| Crystal | Space group | Case | Method | Remark | Result |
|---|---|---|---|---|---|
| gas-phase protonolysis TS for NbI<sub>5</sub> + HN(CH<sub>3</sub>)<sub>2</sub> → Nb(N(CH<sub>3</sub>)<sub>2</sub>)I4 + HI | - | reaction step 2 of 2 on the singlet potential energy surface | ωB97X-D3(BJ) | - | modulus of the imaginary frequency ω‡ 825 cm^-1; Σq_Hirshfeld (atoms of reactant 1) -0.06 e |
| amorphous SiO<sub>2</sub> with a surface OH density of 4.1 nm⁻² | - | reaction O-H* + O-Y(MeCp)2* → (O)2Y(MeCp)* + MeCpH (later ligand exchange; following O-H* + Y(MeCp)3 → O-Y(MeCp)2* + MeCpH; the grafted Y is bonded to one O and one OH of the surface), 1.45 nm² supercell | r2SCAN+rVV10 | this method missed its lab check on barriers; one patch of a glass that a learned potential made; the path ends above the lowest product, and the step's own rise may be far lower | overall energy barrier including desorption (largest rise from any state to a subsequent one) 1.94 eV |
| amorphous oxide of Ga and Zn in the atomic ratio 1:2 | - | Zn atom (with a share of the trapped electrons; neighbours O at 1.99, 2.01 and 2.11 Å; nearest metal Zn at 2.53 Å; 1.3 Å from the defect) at an O vacancy (charge 0; the missing O was bonded to 1 Ga and 2 Zn; nearest metals Zn at 1.3 Å, Ga at 1.6 Å, Zn at 1.7 Å, Zn at 3.4 Å and Ga at 3.5 Å) | r²SCAN | such values missed their lab check; a learned potential made the glass | QCC C_Q for Zn-67 -16.6 MHz; EFG asymmetry parameter η 0.43 |
| Si(110), with one H on each top Si atom | - | etch step (*Si)(*SiH)2SiH + F(g) → (*Si)(*SiH)2Si• + HF(g) (F• taking H), 1.25 nm² cell | RPBE//r2SCAN+rVV10 | not checked against measurements | overall reaction energy (isolated reactants to isolated products) -2.62 eV; adsorbed product complex energy with respect to the isolated reactants -2.68 eV; desorption energy of the gas-phase product 0.06 eV |
| CH<sub>3</sub>CHCHC/RuAl(110) with mixed Al/Ru termination | - | - | rev-vdW-DF2 | - | shortest C–Ru bond length between adsorbate and surface 1.89 angstrom; shortest C–Al bond length between adsorbate and surface 2.43 angstrom; length of the longest C-C bond within the adsorbed species 1.50 angstrom; longest C–H bond in the adsorbed species 1.10 angstrom |
| gas-phase dissociation ZrH(vinyl)3⁺ (rearranged) → ZrH(vinyl)2 + C2H3⁺ | - | - | ωB97M-V//ωB97X-D3(BJ) | not checked against measurements | E<sub>diss</sub> at 0 K 6.02 eV |
| shorted FeCAP made of (001)-oriented Pca21 HfO<sub>2</sub> and Mo(110) electrodes | - | 8 cation planes thick, bcc Mo strained to fit the film, abrupt single-domain model, polarization counted from cubic fluorite, with 1/2 H added for each outermost cation at its top interface, polarized away from the top interface, at the interface that the polarization points away from | r2SCAN+rVV10 | not checked against measurements | Hf(film)–Mo(electrode) contacts per unit interface area 22.9 per nm²; minimum Hf(film)–Mo(electrode) interatomic distance d<sub>min</sub> 2.93 angstrom; avg. contact length, film Hf to electrode Mo 3.43 angstrom |
| Ir(CF<sub>3</sub>C(O)CC(CF<sub>3</sub>)O)(CO)<sub>2</sub> surface species on the (100) facet of Ir | - | - | RPBE//rev-vdW-DF2 | the same calculation in rev-vdW-DF2 missed its lab check | formation energy referenced to solid Ir and gas-phase CH<sub>4</sub>, H<sub>2</sub>O, HF and H<sub>2</sub> 14.83 eV |
| m-zirconium(IV) oxide | - | Se dopant on an O site, O site with Zr coordination number 3 and average bond distance 2.09 Å, supercell moment 1 μB for charge +1, 0 μB for charge 0 | HISS | it has rearranged away from the named sites; one charge is never the lowest (negative U) | mass-weighted displacement ΔQ between charge states +1 and 0 3.15 amu^½ Å; maximum displacement of any atom between the q = +1 and q = 0 geometries 0.28 angstrom |
| InMe3 adsorbed on hydroxylated α-Al2O3(0001), with 5.1 terminal OH and 5.1 bridging OH per nm² | - | 0.73 intact molecules per nm² | RPBE-D3//r2SCAN+rVV10 | not checked against measurements; partly dissociated, with a bond stretched by over 18%; a bond of the surface opens | E<sub>ads</sub> (negative for stable adsorption) -0.81 eV |
| clean Pt(111) | - | ordered monolayer of the phosphonic acid C8H19O3P (R-PO(OH)2 → RPO3* + H2, R = octyl), coverage 5 molecules nm⁻², 1 per surface cell | rev-vdW-DF2 | this kind of calculation missed its lab check; such tilts were far too large | inclination of the molecular tails to the surface normal 34 deg |
| wurtzite GaN | P63mc | Mn on Ga's site next to a vacancy of Ga, charge -2, spin 3/2, about Cs symmetry, nucleus: Mn with 4 N at 1.72 to 1.99 Å, part of the defect and with the most spin | PBEsol on HSE06 geometries | may be spin-contaminated | spin density integrated over the atom's Voronoi cell 2.748 electrons |
| LaF3(0001) | - | ligand transfer F* + B(CH3)3 → CH3* + BF(CH3)2, which hands CH3 to a top La atom (originally bonded to 9 F), 1.33 nm² cell | r2SCAN+rVV10 | this method missed its lab check on barriers; a higher saddle may lie on the way; a lower path may exist; the barrier may be largely the molecule's release from another site; the saddle covers only a later part of the step | activation barrier relative to the adsorbed state 1.98 eV; TS energy relative to separated reactants 1.25 eV; overall barrier including desorption (largest rise from any state to a later one) 2.14 eV |
| gas-phase dissociation Sc(tBu)Cl2⁻ → ScCl2 + tBu⁻ | - | - | ωB97M-V//ωB97X-D3(BJ) | not checked against measurements; unsure, as CCSD(T) disagrees | E<sub>diss</sub> at 0 K 3.94 eV |
| zinc blende GaN with Be on 4.17% of the cation sites and Ge on 4.17% of the cation sites | - | stress-free, one quasi-random Ga44Be2Ge2N48 cell | r2SCAN+rVV10 | - | Q<sub>Bader</sub>(Ga), mean 1.65 e; Q<sub>Bader</sub>(Ge), mean 2.06 e; Q<sub>Bader</sub>(Be), mean 1.73 e; Q<sub>Bader</sub>(N), mean -1.67 e |
| V_O + 2H defect close to the Si<sub>4</sub>O<sub>5</sub>N<sub>2</sub>/Si(001) interface | - | z = 0.6 Å into Si, with z = 0 at interface 2 | r²SCAN | one site in one model; one charge is only metastable; a nearby site is lower; a lower state of another sort isn't counted; the same calculation in HSE06 missed its lab check | defect level (+2/0) above E<sub>V</sub> of silicon -0.40 eV; defect level (+1/0) above E<sub>V</sub> of silicon -1.07 eV |